DFT (r2SCAN) predicts that Ti₂ZrCa₃Si₃O₁₅ (100) (space group C2/c, No. 15) has a VBM depth below vacuum of 6.74 eV.

r2SCAN+rVV10 gives PdS₂ (palladium sulfide) (space group P2₁/c, No. 14) a density of 4.95 g/cc, an energy relative to competing phases of -30 meV/atom and a crystal binding energy relative to isolated atoms of 3.88 eV/atom. In the lab, PdS2 (orthorhombic, Pbca) shows a density of 4.71 g/cm³.

DFT (r2SCAN) predicts that Cd₂Si₃Se₇S (space group Cm, No. 8) has a shear modulus G of 6 GPa and a modulus of elasticity of 17 GPa.

r2SCAN+rVV10 predicts that Cu₇Pd₂Te₁₂ (copper palladium telluride) (space group P3̄1m, No. 162) has a computed band gap of 0.00 eV.

r2SCAN+rVV10 predicts that AlMgCuAgSe₄ (space group I4̄, No. 82) has a shear modulus G of 12 GPa and a modulus of elasticity of 33 GPa.

Boltzmann equation in r2SCAN+rVV10 predicts that AuAgSb₂Te₂ (space group Cc, No. 9) (temperature: 300) has a mean κ_lat at T = 300 K obtained by solving the phonon Boltzmann equation with r2SCAN force constants of 1.50 W/mK, a 300 K lattice thermal conductivity (LTC) in the lowest-κ direction from r2SCAN Boltzmann transport calculations of 0.90 W/mK, a κph anisotropy ratio (max/min, 300 K, r2SCAN-BTE) of 2.08, a mean ratio of phonon line width to phonon frequency at 300 K (DFT-BTE, r2SCAN) of 1.68 % and a r2SCAN BTE coherent share of κ_lat at 300 K of 4.43 %.

DFT (PBEsol) gives the (101̄4) facet of ScW₂C₃ (scandium tungsten carbide) (space group P6₃/mmc, No. 194) a vacuum work function of 4.34 eV.

r2SCAN+rVV10 predicts that the (211) facet of Tl₂SmCl₅ (thallium samarium chloride) (space group Pnma, No. 62) (remark: perhaps lowered by a distortion) has a γ_surf of 0.33 J/m2.

hybrid DFT (HSE06) predicts that CuHg2AlTe4 (space group Pmn21) has a computed Eg (direct) of 1.01 eV.

r2SCAN+rVV10, for the best-conducting or the mean polarisation predicts that rock-salt TaC (space group Fm3̄m, No. 225) (remark: above a zero of ε1 at 2.74 eV that is too damped to count) has a ħω_p of the lowest plasmon (most conductive polarisation or polarisation average) of 11.87 eV.

r2SCAN+rVV10 predicts that HgCu₂SiTe₃S (space group Cm, No. 8) has a r2SCAN Boltzmann-transport lattice thermal conductivity κl along the best-conducting direction at 300 K of 1.48 W/mK.

r2SCAN+rVV10 predicts that YCrB₄ (yttrium chromium boride) (space group Pbam, No. 55) has a maximum on-site magnetic moment of 1.63 Bohr magnetons, a saturation magnetisation μ_0M_s of 0.00 T, an absolute value of the spin polarization at EF of 0.00 % and an energetic preference for ferromagnetism over the lowest-lying alternative ordering of -219 meV per magnetic atom.

DFT (r2SCAN) predicts that Mo₃O₇F₂ (space group Cmcm, No. 63) has a density of 4.31 g/cc, an energy relative to competing phases of -25 meV/atom, a crystal binding energy relative to isolated atoms of 5.50 eV/atom and a N(EF) of 0.16 per eV per atom.

DFT (r2SCAN) gives the (110) facet of Y₃InN (yttrium indium nitride) (space group Pm3̄m, No. 221) a γ_surf of 1.46 J/m2.

r2SCAN+rVV10 gives Pd₅P₈S₂ (space group P2₁/c, No. 14) an E_form of -0.49 eV/atom.

r2SCAN, from the Fermi surface predicts that Tl₂Ta₂CS₂ (space group R3̄m, No. 166) has a mean plasma energy ħω_p of 5.54 eV.